Crystal & Symmetry & System & Theory & Remark & Result \\
\hline
Fe3CoAl4 & P4/mmm & (001) surface, ending in Fe over Al, Fe, Al and Co & r2SCAN meta-GGA & - & work function 4.30 eV \\
AlBa2SbO6 (100) surface & #225 & a half layer of Ba2O2 termination above AlSbO4, from the bulk band edges & HSE06 hybrid DFT & - & electron affinity 1.98 eV \\
anti-K2NiF4-type Sr4P2O & - & - & r2SCAN+rVV10 & - & formation energy -1.81 eV/atom \\
beta-FeTiH (100) surface & #51 & a half layer of H termination above TiFe & r2SCAN meta-GGA & - & moment within spheres of topmost atoms (Ti) 0.74 μB; moment within spheres of topmost atoms (Fe) 2.20 μB \\
CdI2-type SnSe2 & - & Sb-for-Sn substitution, Δμ at the growth limit of lowest defect ΔHf & r2SCAN+rVV10 with HSE06 band edges & - & formation energy with Fermi level in mid gap 0.18 eV \\
CaSe2O5 & #61 & Y-for-Ca substitution & r2SCAN with HSE06 band edges & - & transition level above valence band (+1/0) 2.62 eV; transition level below conduction band (+1/0) 2.28 eV \\
Bi2Ba3Se6 & #12 & Se vacancy, Wyckoff position 4i (0.19, 0, 0.25) & HSE06 hybrid DFT & further charges may be stable & transition level above valence band (+2/+1) 1.24 eV; transition level below conduction band (+2/+1) 0.00 eV; transition level above valence band (+1/0) 1.24 eV; transition level below conduction band (+1/0) 0.00 eV \\
C4H6AgN3 & #122 & self-trapped hole (STH) & r2SCAN+rVV10 & no self-trapped carrier was found & trapping energy 0.00 eV \\
Ti6C2O & #136 & aluminum dissolved at low concentration & r2SCAN meta-GGA & it replaces Ti; with a chemical potential of -0.11 eV for the replaced atom & heat of solution from its element 1.41 eV \\
AgMgVO4 & Pnma & Mg on V's site & r2SCAN with HSE06 band edges & further charges may be stable & emission width at 300 K (hole capture at charge -2) 0.44 eV \\
TiCu3O4 (11-1) surface & #10 & O termination above O and Cu3Ti, from the bulk band edges & r2SCAN+U & - & ionization energy 4.99 eV \\
Pt2KS3 & #166 & Cl-for-S substitution & r2SCAN with HSE06 band edges & - & emission width at 300 K (hole capture at charge 0) 0.39 eV \\